{"formula": "half-Heusler HfPtGe", "xc": "PBEsol", "static permittivity": 20.4}
{"formula": "CaCd2P2", "sg": "P-3m1", "xc": "PBEsol", "remark": "doubtful", "static permittivity": 22.0}
{"formula": "GeSi7C8", "sg": "Pm", "xc": "r2SCAN", "static permittivity": 10.1}
{"formula": "monoclinic CaBrCl", "sg": "No. 10", "case": "(001) in-plane biaxial strain of -2.4%", "xc": "PBEsol", "static permittivity": 7.4}
{"formula": "trigonal Mg₃P₂", "sg": "No. 164", "xc": "r2SCAN", "static permittivity": 20.4}
{"formula": "cubic Si₃N₄", "sg": "No. 220", "case": "using the Ge₃N₄ cell parameters", "experiment": "unstrained Si3N4 (phase not stated): static permittivity 7 (298 K)", "xc": "PBE", "static permittivity": 11.0}
{"formula": "zinc-blende BN", "experiment": "static permittivity 7.1 (cubic, 300 K, IR reflectivity)", "xc": "PBE+D3", "static permittivity": 6.9}
{"formula": "hexagonal Ba₃BPO₃", "sg": "No. 194", "case": "(0001) in-plane biaxial strain of +2%", "xc": "PBEsol", "static permittivity": 17.9}
{"formula": "Ba2ZrTiO6", "sg": "Fm-3m", "case": "-1.6% biaxial strain in the (110) plane", "xc": "PBEsol", "remark": "doubtful", "static permittivity": 83.2}
{"formula": "hexagonal NaO", "sg": "No. 189", "case": "(11-20) in-plane biaxial strain of -1.6%", "xc": "PBE", "static permittivity": 5.8}
{"formula": "GaAlN2", "sg": "P3m1", "case": "-1% biaxial strain in the (0001) plane", "xc": "PBEsol", "static permittivity": 9.2}
{"formula": "antifluorite Rb₂S", "sg": "No. 225", "case": "pressurized to 3 GPa", "xc": "PBE", "static permittivity": 5.5}
{"formula": "K2PdBr4", "sg": "P4/mmm", "xc": "PBEsol", "remark": "doubtful", "static permittivity": 5.8}
{"formula": "orthorhombic ordered Ga₀.₇₅Al₀.₂₅P", "sg": "No. 25", "case": "sheared by +2.25% between the [100] and [010] axes", "xc": "PBEsol", "static permittivity": 12.2}
{"formula": "hexagonal ordered Mg₀.₅Zn₀.₅O", "sg": "No. 187", "case": "-0.8% [0001] uniaxial strain", "xc": "PBEsol", "static permittivity": 10.5}
{"formula": "BaCdAsF", "sg": "P4/nmm", "xc": "LDA", "remark": "doubtful", "static permittivity": 18.2}
{"formula": "KH", "sg": "Fm-3m", "xc": "PBE", "static permittivity": 8.4}
{"formula": "monoclinic ordered Cd₀.₂₅Zn₀.₇₅S₀.₇₅Se₀.₂₅", "sg": "No. 8", "case": "(001) in-plane biaxial strain of -0.8%", "xc": "PBE", "static permittivity": 9.7}
{"formula": "tetragonal Ca₂ZnN₂", "sg": "No. 139", "case": "-1.2% [110] uniaxial strain", "xc": "PBE", "remark": "doubtful", "static permittivity": 15.9}
{"formula": "perovskite KZnF₃", "case": "+2% [001] uniaxial strain", "experiment": "unstrained KZnF3 (Pm-3m): static permittivity 8.85", "xc": "PBEsol", "static permittivity": 10.1}
{"formula": "orthorhombic ordered Ge₀.₅Si₀.₅O₂", "sg": "No. 65", "case": "using the SnSiO₄ cell parameters", "xc": "PBEsol", "remark": "doubtful", "static permittivity": 25.1}
{"formula": "orthorhombic Cd₂ZnS₃", "sg": "No. 44", "case": "pressurized to 3 GPa", "xc": "PBE", "static permittivity": 9.4}
{"formula": "rhombohedral ordered AlP₀.₅As₀.₅", "sg": "No. 160", "case": "(0001) in-plane biaxial strain of -1%", "xc": "PBEsol", "static permittivity": 10.9}
{"formula": "rhombohedral ordered Ga₀.₅Al₀.₅P₀.₅As₀.₅", "sg": "No. 160", "case": "(11-20) in-plane biaxial strain of +1%", "xc": "PBEsol", "remark": "doubtful", "static permittivity": 12.8}